Calculations on the point defect Cᵢ in monoclinic hafnium oxide (space group P2₁/c, No. 14) (charge +3, spin 1/2, about C1 symmetry, nucleus: Hf with 7 O at 2.03 to 2.23 Å and 1 C at 2.62 Å, 2.62 Å from the atom with the most spin) with DD-PBE0 on HSE06 geometries (remark: this charge is never the stable one; the isotropic part lacks core polarization) yield an isotropic ¹⁷⁷Hf hyperfine coupling a of 14.2 MHz and an axial ¹⁷⁷Hf hyperfine coupling b (A∥ = a + 2b) of -0.61 MHz.